SOGGA11 run on Na₂AcBiSe₄ (space group P2/m, #10) finished: lowest zone-center optical phonon frequency (negative if imaginary) = 41.30 cm^-1
r2SCAN run on BN (space group F4̄3m, #216), +3.6% uniaxial strain along [001] finished: elastic strain energy = 17.97 meV per atom, uniaxial stress (tension positive) = 27.36 GPa